| crystal | space group | case | theory | remark | result |
|---|---|---|---|---|---|
| pristine Mo(110) | - | reaction [C4H9S]* + Ru(tmm)(CO)3 → [C4H9S]Ru(tmm)(CO)2* + CO (Ru(tmm)(CO)3 = tricarbonyl(trimethylenemethane)ruthenium) at a full inhibitor layer of butanethiol (bound by BuSH → C4H9S* + ½ H2; 5.9 per nm²), surface cell area 1.54 nm², p = 10 Pa | transition-state theory on rev-vdW-DF2//r²SCAN+rVV10 | not checked against measurements; from a constrained structure, not a true saddle; other bonds change too; with estimated vibrations | log10[k(250 °C)/s⁻¹] for the adsorbed precursor state reacting -23.1 |
| the aqueous cleavage of the Zn-O bond of Zn(OH)(H2O)2-OIn(OH)2(H2O) (a cluster model of an oxide of In, Ga, Zn or Sn, such as IGZO or ITO) by water | - | 3 further explicit waters, in pure water, hydrolysis | ωB97M-V/C-PCM//B3LYP-D4 | this method missed its lab check; includes the metal's uptake of water; the metal may hold too few waters; forms with a further bridge, which can be much lower, were left out | Gibbs free energy of the reactant complex relative to the separated reactants at 25 °C -15.6 kJ mol⁻¹; free energy barrier to Zn–O bond breaking measured from the isolated reactants at 25 °C 29.8 kJ mol⁻¹; Gibbs energy ΔG of the post-reactive complex relative to the reactants at infinite separation (25 °C) 7.7 kJ mol⁻¹ |
| IrF/IrSi(011), Si-terminated, axes b < a < c | - | - | rev-vdW-DF2 | - | d(Ir_ads–Si_surf), shortest 2.25 Å; d_min(Ir_ads-Ir_surf) 2.60 Å; intramolecular Ir–F bond length of the adsorbed species 1.93 Å |
| reaction Ni(EtCp)2* + O* → Ni(cyclo[C(CHCH3)CHCHCHCH])(EtCp)* + OH* on Ni(111) | - | - | RPBE//rev-vdW-DF2 | the barrier may be too low, as DFT didn't follow the whole path | transition-state energy relative to the separately adsorbed reactants 1.07 eV |
| gas-phase reaction TeHEt → Te + C2H6 | - | - | transition-state theory on ωB97M(2)//PBE0-D3(BJ) | not checked against measurements; the products need a change of spin | log10 of the first-order rate coefficient at the high-pressure limit, in s⁻¹, at 200 °C -4.9; log10 of the first-order rate coefficient at the high-pressure limit, in s⁻¹, at 300 °C -1.8; log10 of the first-order rate coefficient at the high-pressure limit, in s⁻¹, at 400 °C 0.4 |
| gas-phase DEA channel BH3(PH3) + e⁻ → BH2(PH3)⁻ (rearranged) + H | - | - | ωB97M-V//ωB97X-D3(BJ) | not checked against measurements | thermochemical threshold at 0 K 0.98 eV |
| the gas-phase dissociative electron attachment e⁻ + Ti(C5Me5)(OMe)3 → Ti(C5Me5)(OMe)2 + OCH3⁻ | - | - | ωB97M-V//ωB97X-D3(BJ) | not checked against measurements | thermochemical threshold at 0 K 2.04 eV |
| an isolated pair of neutral F and Ne atoms | - | lowest electronic state found, relative to the separate atoms | scalar-relativistic MP2 | not checked against measurements | interaction energy at a separation of 1.3 Å 6.117 eV; interaction energy at a separation of 1.4 Å 3.866 eV; interaction energy at a separation of 1.5 Å 2.450 eV; interaction energy at a separation of 1.6 Å 1.552 eV; interaction energy at a separation of 1.8 Å 0.613 eV; interaction energy at a separation of 2 Å 0.233 eV |
| the gas-phase dissociative electron attachment e⁻ + MoSF → MoS⁻ + F | - | - | r²SCAN-D4//ωB97X-D3(BJ) | not checked against measurements | thermochemical threshold at 0 K 4.08 eV |
| H-terminated Ge(001)-(2×1) with a single P atom as the dimer partner of the first atom | - | reaction H* + H* → H2(g) (recombinative desorption) at neighbouring atoms of two dimers in one row (Ge-H and Ge-H), bare P (no H), cell area 2.56 nm² | RPBE//r²SCAN+rVV10 | r2SCAN+rVV10 missed its lab check on barriers | activation energy 1.39 eV; reverse barrier from the adsorbed products 0.43 eV |
| otherwise clean Al0.25Ga0.75N(10-10) | - | reaction H* + H* → H2(g) (recombinative desorption) at two bonded surface atoms (Ga-H and N-H), 1.29 nm² cell | ωB97M-V//r²SCAN+rVV10 | not checked against measurements; one random arrangement of the alloy | net reaction energy to the desorbed, separated products 2.05 eV; reaction energy to the adsorbed products, before desorption 1.86 eV; energy required to desorb the gaseous product 0.19 eV |
| reaction of HF with Ge(SiH3)2(OH)–SiH3 (model compound for SiGe) that cleaves the Ge–Si linkage in aqueous solution | - | explicit solvation by 3 extra waters, 1 molar etchant, direct channel, not via an adduct | LC-ωPBE-D3(BJ)/SMD//B3LYP-D4 | this method missed its lab check; ωB97M-V's barriers for Ge and SiGe are far above those from measured etch rates | activation free energy at 25 °C (largest rise from the reactants or any earlier minimum) 169.2 kJ mol⁻¹; decadic logarithm of the Eyring–Polanyi rate per bond in s⁻¹ at 25 °C with etchant at 1 mol dm⁻³ -16.8 |
| hydroxylated monoclinic HfO2 (-111) facet with 2.3 terminal OH and 2.3 μ-OH groups per nm² | - | C atom (in C10H24MoN3; bonded to N and 3 C; C-N 1.49 Å, C-C 1.53 to 1.54 Å) of the adsorbed product of the step O-H* + Mo(NtBu)2(NMe2)2 → O-Mo(NtBu)2(NMe2)* + HNMe2, coverage 0.76 × 10¹⁴ cm⁻² | PBEsol ΔSCF on r²SCAN+rVV10 geometries | not checked against measurements; the product may have lower forms | core-level C 1s binding-energy shift (relative to C bonded to N and 3 C in gaseous Mo(NtBu)2(NMe2)2) -0.38 eV |
| InGaZnO4 (amorphous) | - | Ga atom (bonded to 5 O; 3.83 Å from the defect) at an O vacancy (charge +2; the missing O was bonded to 1 Ga and 2 Zn; nearest metals Zn at 2.6 Å, Zn at 2.8 Å, Zn at 2.9 Å, Ga at 2.9 Å and Ga at 3.5 Å) | r²SCAN | not checked against measurements; a learned potential made the glass; without the cell's charged background, about 0.2 eV higher per unit of positive charge; with the core hole its sign may differ | ΔE_B(Ga 1s, initial state) with respect to the pristine-film Ga average 0.28 eV; initial-state gallium 1s core-electron binding energy minus that of the same atom without the defect 0.15 eV |
| free-standing (110)-cut slab of CaF₂-type CeO2 (Fm-3m) containing 8 cation planes | - | O → 2 Cl substitution, 1 per 42 Å² on each side | r²SCAN+rVV10 | not checked against measurements | interlayer relaxation between cation layers 1 and 2 relative to the bulk (numbered from the surface, averaged over both faces) -3.8 %; interlayer relaxation between cation layers 2 and 3 relative to the bulk (numbered from the surface, averaged over both faces) 1.3 %; interlayer relaxation between cation layers 3 and 4 relative to the bulk (numbered from the surface, averaged over both faces) -0.4 %; interlayer relaxation between cation layers 4 and 5 relative to the bulk (numbered from the surface, averaged over both faces) 0.3 % |
| dissociative electron ionisation of an isolated BHBr molecule into BH⁺, atomic bromine and 2 outgoing electrons | - | - | PBE0-D3(BJ)//ωB97X-D3(BJ) | not checked against measurements | thermochemical threshold at 0 K 13.53 eV |
| NbAs | I4_1md, tetragonal | isolated 0.59 nm thick (001) slab, thickness: 4 atomic layers, surfaces: nonequivalent, top termination: Nb | r²SCAN | magnetic here, unlike the bulk, perhaps spuriously | max. site magnetic moment 1.27 μ_B; minimum atomic magnetic moment m_min (negative when opposite to the largest moment) -0.05 μ_B; net magnetic moment per 4-atom cell (sum of atomic moments) 1.29 μ_B |
| aqueous cleavage of the B-O bond of B(OH)2-OSi(OH)3 (a cluster model of borosilicate glass) by H2O2 (keeping its O-O bond) | - | 3 added explicit waters, c(etchant) = 1 mol/L, along the associative path | ωB97M-V/C-PCM//B3LYP-D4 | this method missed its lab check | Gibbs free energy of the reactant complex relative to the separated reactants at 25 °C 17.3 kJ mol⁻¹; free-energy difference at 25 °C (first intermediate, an adduct, minus separated reactants) 55.1 kJ mol⁻¹; ΔG‡(TS2, H transfer) measured from the separated reactants at 25 °C 68.8 kJ mol⁻¹; relative Gibbs energy of the adduct INT2 (25 °C, separated reactants as zero) 60.0 kJ mol⁻¹; Gibbs free energy of TS3 (B-O bond cleavage) relative to the separated reactants at 25 °C 57.4 kJ mol⁻¹; Gibbs energy ΔG of the post-reactive complex relative to the reactants at infinite separation (25 °C) 26.6 kJ mol⁻¹ |
| bare TiN(100) | - | ordered monolayer of the phosphonic acid C11H25O3P (R-PO(OH)2 → RPO3H* + ½ H2, R = undecyl), 3.2 molecules per nm², 2 per cell | rev-vdW-DF2 | this kind of calculation missed its lab check | d_SAM (top uncoated-surface atom to top adsorbate atom, excl. H) 11.3 Å |
| amorphous phase of ZrO2 | - | reaction Zr-O + NH3 → Zr-NH2 + H-O of one molecule with one Zr-O bond, at one 2.18 Å bond picked for a low product, with the attacked Zr bonded to 6 O, and the leaving O to 4 Zr at angles of 100°, 103° and 106° to the bond, at the transition state | r²SCAN+rVV10 | a learned potential made the glass; other bonds change too; the attacked bond doesn't fully break | QTAIM charge of the attacked Zr center 2.63 e; atoms-in-molecules (AIM) net charge of the leaving oxygen -1.32 e; atoms-in-molecules (AIM) net charge of the molecule's nitrogen -1.41 e; QTAIM charge of the transferred H atom 0.51 e |
| NH2/NH-terminated amorphous Si3N4 (4.3 NH2/nm², 4.3 NH/nm²) | - | reaction C2F3O2* + H2 → CF3COOH + H* at a full inhibitor layer of CF3COOH (bound by CF3COOH + NH2* → C2O2F3* + NH3; 3.4 per nm²), simulation cell cross-section 1.16 nm² | r²SCAN+rVV10 | one patch of a glass that a learned potential made; the slab has a lower form | d_TS(H–O) of the bond formed in the reaction 1.29 Å; d_TS(H–Si) of the bond formed in the reaction 1.70 Å; transition-state distance of the cleaved H-H bond 0.94 Å; O–Si separation at the saddle point for the bond that breaks 1.86 Å; lower bound on the imaginary frequency of the transition state 786 cm⁻¹; zero-point energy correction to the transition-state energy relative to the separated reactants 0.13 eV |
| the gas-phase dissociative ionization e⁻ + SeOF → SeO + F⁺ + 2 e⁻ | - | - | CCSD(T)//ωB97X-D3(BJ) | not checked against measurements | thermochemical threshold at 0 K 20.73 eV |
| orthorhombic Hf0.5Zr0.5O2(100) film on an amorphous SiO2 substrate | - | Si atom (bonded to 4 O at 1.59 to 1.82 Å; 2.9 Å from the defect's centre; 6.1 Å into the amorphous SiO2 from the interface) at an O vacancy (charge +2; 4.6 Å into the amorphous SiO2 from the interface) in a stack | r²SCAN ΔSCF on HSE06 geometries | atoms' shifts narrowly missed their lab check; one small model of the interface; the alloy is an ordered stand-in; atoms move off their sites; the frozen core made Si's shifts 12% too large in test molecules; not converged with the cell's size | ΔE_B(Si 2p) relative to the same atom in the defect-free system 1.47 eV |
| La in place of Hf at the 180° domain wall on (010) in polar orthorhombic (Pca21) HfO2 | - | with the tetragonal pattern reversed and the polar layers in register, which is locally Pbca, charge -1, defect at (0, 0, 0) of the non-polar parent's cell, one defect per 53 Å² of wall, wall moving with oxygen staying in its cation tetrahedron | r²SCAN on r²SCAN+rVV10 geometries | not checked against measurements | domain-wall propagation barrier in the absence of the defect, at equal wall area 2.063 eV |